At the DD-r2SCANH level, Na2LiAlF6 (P21/c) shows a theoretical band gap of 14.36 eV.

According to r2SCAN+rVV10, BBeO10P3 (P2_1) has a theoretical band gap of 6.96 eV.

At the an optimally tuned hybrid with spin-orbit coupling level, sodium lead oxide (Na2Pb2O3) (I2_13) shows a theoretical band gap of 1.49 eV.

According to r²SCAN, NaLuHg2O4 (Pmma) has a theoretical band gap of 1.95 eV.

At the r²SCAN level, Ca3In10Sb2Te (P4/mmm) shows a theoretical band gap of 0.00 eV.

At the HSE level, F5H2NO (Pm) shows a theoretical band gap of 7.21 eV.

At the r2SCAN+rVV10 level, CsS2Sb (Cm) shows a theoretical band gap of 1.00 eV.

At the r²SCAN level, the Li-Pd-Sn compound Li2Pd2Sn (R-3m) shows a theoretical band gap of 0.00 eV.